Calculations on CCr2HfN2 (I4/mmm, No. 139) (+6.75% shear strain between [110] and [001]) with DFT (PBE) (remark: not the ground state) yield a density of states N(E) averaged over approximately E_F ± 0.2 eV of 0.539 states/eV per atom, a near-E_F spin polarization of 50.60 %, a maximum spin magnetic moment on a single atom of 2.433 μ_B, an E_strain of 17.81 meV/atom and a τ of 8.104 GPa. With DFT (LDA), we obtain for SbSe4V (P-6m2, No. 187) (+2% biaxial strain in the (0001) plane) a density of states N(E) averaged over approximately E_F ± 0.2 eV of 0.546 states/eV per atom, a near-E_F spin polarization of -26.51 % and a maximum spin magnetic moment on a single atom of 1.090 μ_B. With DFT (LDA), we obtain for a two-dimensional crystal of Te2V (remark: doubtful) a density of states N(E) averaged over approximately E_F ± 0.2 eV of 0.889 states/eV per atom and a maximum spin magnetic moment on a single atom of 0.002 μ_B. With LAK, we obtain for B4Co2Mo (Immm, No. 71) a density of states N(E) averaged over approximately E_F ± 0.2 eV of 0.262 states/eV per atom. With DFT (r2SCAN), we obtain for GaAlNAs (P3m1) (remark: doubtful) a density of states N(E) averaged over approximately E_F ± 0.2 eV of 0.118 states/eV per atom. Calculations on Ge3Ni3PtSi (Pm, No. 6) (on the lattice of CoNi3SiGe3) with DFT (r2SCAN) yield a density of states N(E) averaged over approximately E_F ± 0.2 eV of 0.294 states/eV per atom. Calculations on AsPdRe (P-62m, No. 189) (on the lattice of NiPdAs) with DFT (PBE) yield a density of states N(E) averaged over approximately E_F ± 0.2 eV of 0.724 states/eV per atom. Calculations on CoFeNiPt (Pmmm, No. 47) with DFT (PBE) yield a density of states N(E) averaged over approximately E_F ± 0.2 eV of 0.698 states/eV per atom, an average electron speed at the Fermi level of 3.404 10⁵ m/s, a near-E_F spin polarization of -49.46 % and a maximum spin magnetic moment on a single atom of 2.906 μ_B.